Calculated properties

At the r2SCAN+rVV10 level, a surface Zr atom (bonded to 6 O, and to I of the adsorbate; 1.4 Å below the adsorbate-free surface's top heavy atom; one of 4 alike) beside intact adsorbed HfI4 on bare monoclinic ZrO2(-111) (coverage 0.75 per nm²) shows a shortest Zr–O bond of 2.10 Å, a d_max(Zr–O) of 2.20 Å and a d(Zr–I_ads) of 3.06 Å.